An O atom (bonded to 1 In, 1 Ga and 1 Zn; to 1 In, 1 Ga and 2 Zn without the defect; 1.90 Å from the defect) at an O vacancy (charge +2; the missing O was bonded to 1 In, 2 Ga and 1 Zn; nearest metals In at 2.4 Å, Ga at 2.5 Å, Zn at 2.5 Å, Ga at 2.7 Å and Ga at 3.3 Å) in a-InGaZnO4 (low density, 5.53 g/cc) was studied in HSE06 on r2SCAN geometries (remark: such values missed their lab check; a learned potential made the glass), where its ¹⁷O C_Q equals 4.84 MHz.